Simulation summary

## a-InZnO (In:Zn = 1:2), O atom (bonded to 3 In and 1 Zn; 3.99 Å from the defect) at interstitial H (charge -1; as H on metal; nearest metals Zn at 1.8 Å, In at 2.0 Å, In at 2.1 Å, Zn at 2.9 Å and Zn at 2.9 Å)
r2SCAN results
remark: such values missed their lab check; a learned potential made the glass; usually not the lowest form at this charge; includes a lasting rearrangement of the glass; the sign means little, as η is near 1
¹⁷O QCC (C_Q): -2.66 MHz
EFG asymmetry parameter η: 0.91

## amorphous 1:2:1 indium-gallium-zinc oxide, O atom (bonded to 1 In and 2 Ga at 1.85 to 2.23 Å), pristine structure from quench run 6
HSE06 on r2SCAN geometries results
remark: such values missed their lab check; a learned potential made the glass
¹⁷O QCC (C_Q): -3.97 MHz

## a-GaZnO (Ga:Zn = 2:1), O atom (bonded to 2 Ga and 1 Zn; 2.76 Å from the defect) at an O vacancy (charge 0; the missing O was bonded to 3 Ga; nearest metals Ga at 1.4 Å, Ga at 2.2 Å, Ga at 2.8 Å, Zn at 3.3 Å and Ga at 3.3 Å)
r2SCAN results
remark: such values missed their lab check; a learned potential made the glass
¹⁷O QCC (C_Q): 6.22 MHz
EFG asymmetry parameter η: 0.48

## amorphous In-Ga-Zn oxide (In:Ga:Zn = 1:1:4), O atom (neighbours Zn at 1.88 Å (which has 3 O), Zn at 1.99 Å (4 O), In at 2.22 Å (5 O), In at 2.39 Å (6 O); 2.98 Å from the defect) at an O vacancy (charge +2; the missing O was bonded to 1 Ga and 2 Zn; nearest metals Zn at 2.1 Å, Zn at 2.3 Å, Ga at 2.9 Å, Zn at 3.1 Å and Zn at 3.2 Å)
r2SCAN results
remark: such values missed their lab check; a learned potential made the glass
¹⁷O QCC (C_Q): 1.70 MHz
EFG asymmetry parameter η: 0.71

## a-GaZnO (Ga:Zn = 5:1), O atom (bonded to 3 Ga at 1.82 to 1.91 Å), pristine structure from quench run 5
HSE06 on r2SCAN geometries results
remark: such values missed their lab check; a learned potential made the glass
¹⁷O QCC (C_Q): 6.27 MHz

## amorphous 3:1:2 indium-gallium-zinc oxide, O atom (bonded to 3 In and 1 Ga; 1.85 Å from the defect) at interstitial H (charge -1; as a hydroxyl; nearest metals Ga at 2.4 Å, Ga at 2.5 Å, In at 2.6 Å, In at 2.7 Å and Zn at 3.2 Å)
r2SCAN results
remark: such values missed their lab check; a learned potential made the glass; it may ionize in a larger cell; metals trap two of the electrons, and in HSE06 such forms are almost never as stable as charge +1
¹⁷O QCC (C_Q): 2.47 MHz
EFG asymmetry parameter η: 0.70

## a-InZnO (In:Zn = 2:1), O atom (bonded to 2 In and 2 Zn at 1.94 to 2.40 Å), pristine structure from quench run 5
r2SCAN results
remark: such values missed their lab check; a learned potential made the glass
¹⁷O QCC (C_Q): -2.60 MHz
EFG asymmetry parameter η: 0.87

## a-InGaO (In:Ga = 1:5), O atom (bonded to 3 Ga at 1.85 to 1.87 Å), pristine structure from quench run 4
r2SCAN results
remark: such values missed their lab check; a learned potential made the glass
¹⁷O QCC (C_Q): 4.98 MHz
EFG asymmetry parameter η: 0.22